Computed values

CuNi4Sc (space group F-43m, No. 216)
functional: revTPSS
calculated band gap: 0.00 eV